Computed values

rev-vdW-DF2 run on surface reaction BHOC(CH₃)(CHC(CH₃)(O))_ads → acac_ads + BH_ads on Ir(100), acac: acetylacetonate finished: B-O separation at the saddle point for the dissociating bond = 1.94 Å, imaginary frequency of the transition state (magnitude, rigid slab) = 324 1/cm, net Bader charge of the adsorbate at the transition state = -0.35 e, zero-point energy contribution to the forward activation barrier = -0.06 eV